Formula, Symmetry, Case, Theory, Result
Zr2TiVN4, P3m1, -, HSE06 hybrid DFT, electronic density of states near the Fermi level (within about 0.2 eV) 0.349 states/eV per atom
Ti, P6/mmm, -, r2SCAN+SOC, electronic density of states near the Fermi level (within about 0.2 eV) 0.837 states/eV per atom
Zr3S5Te, P3m1, under uniaxial strain of +1.5% in the [11-20] direction, DFT-LDA, "electronic density of states near the Fermi level (within about 0.2 eV) 0.208 states/eV per atom; energy relative to the unstrained structure 1.664 meV per atom; uniaxial stress (+ tensile, − compressive) 1.593 GPa"
CdY2Ag, P4/mmm, -1.2% biaxial strain in the (001) plane, rSCAN, electronic density of states near the Fermi level (within about 0.2 eV) 0.745 states/eV per atom; mean Fermi velocity ⟨v_F⟩ 3.789 10⁵ m/s
V4MoAl, P4/mmm, at 2 GPa, r2SCAN meta-GGA, electronic density of states near the Fermi level (within about 0.2 eV) 0.768 states/eV per atom
SrAgSn3, I4mm, -, DFT (PBEsol), electronic density of states near the Fermi level (within about 0.2 eV) 0.295 states/eV per atom; second-order elastic constant C11 49.79 GPa; second-order elastic constant C12 62.75 GPa; second-order elastic constant C13 43.41 GPa; second-order elastic constant C33 76.28 GPa; second-order elastic constant C44 15.74 GPa
Ti6IrBi, Pm-3, (001) plane strained biaxially by +1.5%, DFT-LDA, electronic density of states near the Fermi level (within about 0.2 eV) 1.181 states/eV per atom
AlGa2Ge, P4/mmm, -, HSE06 hybrid DFT, electronic density of states near the Fermi level (within about 0.2 eV) 0.382 states/eV per atom
SrAuSn, P4/nmm, -, DFT-LDA, electronic density of states near the Fermi level (within about 0.2 eV) 0.590 states/eV per atom
Sr2NiCuAs2, P-6m2, -, r2SCAN meta-GGA, electronic density of states near the Fermi level (within about 0.2 eV) 0.453 states/eV per atom; direction-averaged ω_p 3.250 eV; ab-plane unscreened plasma frequency 3.970 eV; ρ × λ (directional average) 26.56 10⁻¹⁶ Ω m²; resistivity–mean free path product in the basal plane 18.21 10⁻¹⁶ Ω m²
W3VC2Si2, P3m1, -, r2SCAN meta-GGA, electronic density of states near the Fermi level (within about 0.2 eV) 0.495 states/eV per atom
TiAl2, P6/mmm, -, TM, electronic density of states near the Fermi level (within about 0.2 eV) 0.970 states/eV per atom; mean Fermi velocity ⟨v_F⟩ 2.626 10⁵ m/s
YZrF6, Fm-3m, "+1.5% uniaxial strain along [110], other dimensions held", r2SCAN+rVV10, "electronic density of states near the Fermi level (within about 0.2 eV) 0.997 states/eV per atom; energy relative to the unstrained structure 1.674 meV per atom; uniaxial stress (+ tensile, − compressive) 1.661 GPa"
BaPtAlSn2, Imm2, lattice parameters set to BaPtInSn2 values, DFT (PBEsol), electronic density of states near the Fermi level (within about 0.2 eV) 0.399 states/eV per atom
YScSn, P4/nmm, -, DFT-LDA, electronic density of states near the Fermi level (within about 0.2 eV) 1.067 states/eV per atom
Ca2PtAu, Fm-3m, -, DFT (PBEsol), electronic density of states near the Fermi level (within about 0.2 eV) 0.464 states/eV per atom; mean Fermi velocity ⟨v_F⟩ 7.017 10⁵ m/s; Voigt–Reuss–Hill shear modulus 28.93 GPa; Hill-averaged Young's modulus 76.05 GPa; second-order elastic constant C11 98.12 GPa; second-order elastic constant C12 53.41 GPa